CsSbSe2 (P-3m1) by hybrid DFT (HSE06) => calculated minimum direct energy gap 2.76 eV, calculated band gap including spin-orbit coupling 2.73 eV
chalcopyrite AgInTe2 by hybrid DFT (HSE06) => calculated minimum direct energy gap 0.98 eV [experimental value: smallest direct gap 1.12 eV (300 K, absorption)]
Sr2GaTaO6 (I4/m) by hybrid DFT (HSE06) => calculated minimum direct energy gap 5.69 eV, calculated band gap including spin-orbit coupling 5.59 eV
KTaMoO6 (Cc) by hybrid DFT (HSE06) => calculated minimum direct energy gap 3.71 eV, calculated band gap including spin-orbit coupling 3.61 eV, density 4.79 g/cm³, energy above the convex hull of competing phases 13 meV per atom